full-Heusler Ni2NbGa, (110) surface by DFT-r2SCAN => r2SCAN E_ads(CH4, molecular) -0.30 eV
Heusler Ni2HfAl in Fm-3m, (110) surface by DFT-r2SCAN => r2SCAN E_ads(CH4, molecular) -0.27 eV